{"compound": "silicon carbide", "space_group": "P63mc, No. 186", "system": "B on C's site at the Si core of the Frank partial of vacancy type, 4H, 1/4[0001] Burgers vector, ⟨11-20⟩ line, (0001) fault, lowest core configuration found, one defect per 12.3 Å of dislocation line", "method": "DFT-r2SCAN", "nearest-neighbor distance of B in bulk, q = -1 [Å]": 1.91, "Lowdin charge of B, bulk defect in charge state -1 [e]": -1.15}